With r2SCAN meta-GGA, we obtain for Mg2AgGa2 [C2/m] an Im ε_inter at ħω = 0.5 eV of 65, an Im ε_inter at ħω = 0.75 eV of 46, an Im ε_inter at ħω = 1 eV of 33, an Im ε_inter at ħω = 1.25 eV of 24, an Im ε_inter at ħω = 1.5 eV of 21 and an Im ε_inter at ħω = 2 eV of 26. Calculations on Ca6Ag16N [Im-3m] with r2SCAN meta-GGA yield an Im ε_inter at ħω = 3 eV of 3.5 and an Im ε_inter at ħω = 5 eV of 4.2. Calculations on Ta2Pd9Sn [P4/mmm] with r2SCAN meta-GGA yield an Im ε_inter at ħω = 0.5 eV of 55, an Im ε_inter at ħω = 0.75 eV of 28, an Im ε_inter at ħω = 1 eV of 32, an Im ε_inter at ħω = 1.25 eV of 29, an Im ε_inter at ħω = 1.5 eV of 33 and an Im ε_inter at ħω = 2 eV of 38. Calculations on La2Ir2Ge2C [C2/m] with r2SCAN meta-GGA yield an Im ε_inter at ħω = 0.5 eV of 24, an Im ε_inter at ħω = 0.75 eV of 19, an Im ε_inter at ħω = 1 eV of 18, an Im ε_inter at ħω = 1.25 eV of 20, an Im ε_inter at ħω = 1.5 eV of 21 and an Im ε_inter at ħω = 2 eV of 17.